Ge3SnTe4 [R3m, rhombohedral], (10-11) face by r²SCAN+rVV10 → surface energy per unit area 0.35 J/m^2
Al5As2Cs2Ru12Zr9 [P-4m2, tetragonal] by r2SCAN → total magnetic moment per atom 0.00 Bohr magnetons per atom